* bare MgO(100), surface Mg atom (bonded to 5 O, and to F of the adsorbate; 2.2 Å below the adsorbate-free surface's top heavy atom) beside reacted F2 (split into 2 × F (on Mg)), coverage 0.71 per nm²: HSE06 ΔSCF on r2SCAN+rVV10 geometries (remark: its lab check passed, but had no case like this; its calibration, in a metal, may not carry over; other products may be lower) core-level Mg 2p3/2 binding energy (from the vacuum level of the adsorbate-free surface, calibrated to one measured line) 53.29 eV
* gaseous bis(N,N'-diisopropylacetamidinato)magnesium (Mg(iPr-amd)2), Mg atom (bonded to 4 N), isolated-molecule calculation: HSE06 ΔSCF on r2SCAN+rVV10 geometries (remark: its lab check passed, but lacked some of these elements; its calibration, in a metal, may not carry over) core-level Mg 2p3/2 binding energy (from the vacuum level, calibrated to one measured line) 54.91 eV
* amorphous SiO2 with 4.1 OH per nm², Mg atom (bonded to 4 O of the surface) of the adsorbed product of the step O-H* + O-Mg(C5H5)* → (O)2Mg* + CpH (earlier: MgCp2 binds at O-H and loses Cp as CpH), coverage 0.69 per nm²: PBEsol ΔSCF on r2SCAN+rVV10 geometries (remark: its lab check passed, but had no case like this; one small patch, and a learned potential made the glass; the surface is metastable, as it has a lower form; its calibration, in a metal, may not carry over; the product may have lower forms) core-level Mg 2p3/2 binding energy (from the vacuum level of the adsorbate-free surface, calibrated to one measured line) 57.69 eV
* Si(100)-(2×1) with one OH and one H coadsorbed on each dimer in a non-alternating arrangement along the row, Mg atom (bonded to 10 C, and to O of the surface) of intact adsorbed MgCp2, adsorbed at an areal density of 0.85/nm²: r2SCAN ΔSCF on r2SCAN+rVV10 geometries (remark: its lab check passed, but had no case like this; its calibration, in a metal, may not carry over) core-level Mg 2p3/2 binding energy (from the vacuum level of the adsorbate-free surface, calibrated to one measured line) 55.40 eV
* adsorbate-free Rh (111) facet, Mg atom (in C5H5Mg; bonded to 5 C, and to 3 Rh of the surface) of reacted MgCp2 (split into C5H5Mg (on Rh) and C5H5 (on Rh)), adsorbed at an areal density of 1.01/nm²: PBEsol ΔSCF on r2SCAN+rVV10 geometries (remark: its lab check passed, but had no case like this; its calibration, in a metal, may not carry over; other products may be lower) core-level Mg 2p3/2 binding energy (from the Fermi level, calibrated to one measured line) 49.38 eV